Task: estimate the DFT (r2SCAN) result for LaAuGe [P63mc] (at 0.5 GPa).
Answer: relative change in volume ΔV/V0 -0.617 %

Q: What does DFT (PBEsol) give for hcp magnesium [#194] (under 1 GPa)?
A: The relative change in volume ΔV/V0 is -2.480 %.

Q: What does DFT (PBEsol) give for white tin (tin) (under 2 GPa)?
A: The relative change in volume ΔV/V0 is -3.243 %.

Q: What does DFT (PBEsol) give for AlB2-type niobium diboride (under 4 GPa)?
A: The relative change in volume ΔV/V0 is -1.286 %.

Task: estimate the DFT (PBEsol) result for HfSiC2 [#156] (under 6 GPa).
Answer: relative change in volume ΔV/V0 -3.215 %

Task: estimate the DFT (PBEsol) result for alpha-molybdenum diboride [#191] (under 5 GPa).
Answer: relative change in volume ΔV/V0 -1.493 %

Task: estimate the DFT (PBEsol) result for γ-TiCu [#129] (under 1.5 GPa).
Answer: relative change in volume ΔV/V0 -0.993 %

Task: estimate the DFT (PBEsol) result for rorisite (CaFCl) [#129] (under 2 GPa).
Answer: relative change in volume ΔV/V0 -3.064 %

Q: What does DFT (r2SCAN) give for rhombohedral sodium azide (under 1.5 GPa)?
A: The relative change in volume ΔV/V0 is -4.790 %.

Task: estimate the DFT (PBEsol) result for hcp scandium (under 4 GPa).
Answer: relative change in volume ΔV/V0 -6.102 %

Task: estimate the DFT (PBEsol) result for CaMg2As2 [#164] (under 3 GPa).
Answer: relative change in volume ΔV/V0 -4.969 %

Q: What does DFT (PBEsol) give for alpha-aluminum hydride (under 6 GPa)?
A: The relative change in volume ΔV/V0 is -11.44 %.

Task: estimate the DFT (PBEsol) result for wurtzite magnesium selenide [#186] (under 4.5 GPa).
Answer: relative change in volume ΔV/V0 -7.673 %

Q: What does DFT (PBEsol) give for CdZnSe2 [#115] (under 4 GPa)?
A: The relative change in volume ΔV/V0 is -5.789 %.

Task: estimate the DFT (PBEsol) result for CaC2 [I4/mmm] (at 10 GPa).
Answer: relative change in volume ΔV/V0 -12.10 %

Q: What does DFT (PBEsol) give for wurtzite ZnO [P63mc] (at 4 GPa)?
A: The relative change in volume ΔV/V0 is -2.542 %.

Task: estimate the DFT (PBEsol) result for alpha-lithium aluminate [#166] (under 3 GPa).
Answer: relative change in volume ΔV/V0 -2.003 %

Q: What does DFT (PBEsol) give for hexagonal vanadium diboride (under 5 GPa)?
A: The relative change in volume ΔV/V0 is -1.620 %.

Task: estimate the DFT (PBEsol) result for AlBP2 [P-4m2] (at 10 GPa).
Answer: relative change in volume ΔV/V0 -7.230 %

Q: What does DFT (PBEsol) give for layered lithium cobalt oxide [#166] (under 1.5 GPa)?
A: The relative change in volume ΔV/V0 is -0.954 %.

Q: What does DFT (PBEsol) give for AlB2-type yttrium diboride (under 12 GPa)?
A: The relative change in volume ΔV/V0 is -5.998 %.

Q: What does DFT (PBEsol) give for φ-AgIn2 [I4/mcm] (at 4 GPa)?
A: The relative change in volume ΔV/V0 is -5.048 %.

Q: What does DFT (PBEsol) give for AlB2-type magnesium diboride [#191] (under 10 GPa)?
A: The relative change in volume ΔV/V0 is -5.903 %.

Q: What does DFT (PBEsol) give for AlB2-type ScB2 [P6/mmm] (at 1.5 GPa)?
A: The relative change in volume ΔV/V0 is -0.738 %.

Q: What does DFT (PBEsol) give for hexagonal InGaO3 (under 6 GPa)?
A: The relative change in volume ΔV/V0 is -2.958 %.

Task: estimate the DFT (PBEsol) result for 3R-calcium disilicide (under 1 GPa).
Answer: relative change in volume ΔV/V0 -1.471 %

Task: estimate the DFT (PBEsol) result for CsNaS [#129] (under 0.5 GPa).
Answer: relative change in volume ΔV/V0 -1.998 %

Q: What does DFT (PBEsol) give for GaAlSb2 [#115] (under 6 GPa)?
A: The relative change in volume ΔV/V0 is -8.775 %.

Task: estimate the DFT (PBEsol) result for hexagonal titanium diboride (under 7.5 GPa).
Answer: relative change in volume ΔV/V0 -2.674 %

Q: What does DFT (PBEsol) give for AlBPSb [P3m1] (at 9 GPa)?
A: The relative change in volume ΔV/V0 is -7.978 %.

Task: estimate the DFT (PBEsol) result for delafossite copper gallium oxide (under 20 GPa).
Answer: relative change in volume ΔV/V0 -9.738 %

Task: estimate the DFT (PBEsol) result for LaYO3 [P3m1] (at 3 GPa).
Answer: relative change in volume ΔV/V0 -2.216 %